Simulation summary

When tetragonal Sc₃Ga₂Ge₃ (space group I4cm) is calculated with DFT-r2SCAN, the mean interband ε2 from 800 to 2500 nm is 44.
When Sr3Rh4Al12 (space group P63/mmc) is calculated with DFT-r2SCAN, the interband ε2 (0.5 eV) is 44, the interband ε2 (0.75 eV) is 52, the interband ε2 (1 eV) is 27, the interband ε2 (1.25 eV) is 23, the interband ε2 (1.5 eV) is 15 and the interband ε2 (2 eV) is 15.
When cubic W₂Mn₂₁C₆ (space group Fm3̄m) is calculated with DFT-r2SCAN, the nearest neighbours (Mn–C) is 2.07 Å, the nearest neighbours (Mn–Mn) is 2.40 Å and the nearest neighbours (W–Mn) is 2.48 Å.
We ran DFT-r2SCAN on monoclinic PdAg₆Au₅ (space group C2/m) and found that its volume is 17.1 Å³/atom.
We ran DFT-r2SCAN on Y2MnGaC (space group P4/mmm) and found that its absorption of a small sphere in water (400 to 700 nm) is 16 μm²/μm³ and its absorption of a small sphere in water (700 to 1350 nm) is 5.7 μm²/μm³.
We ran r2SCAN+rVV10 on triclinic C₁₈H₁₅N₃O (space group P1̄) and found that its formation energy is -0.05 eV/atom.
When La2EuH8 (space group Immm) is calculated with DFT-HSE06, the calculated least direct gap is 1.21 eV.
We ran r2SCAN+U on Y2NiCoO6 (space group R-3) and found that its bulk modulus is 182 GPa.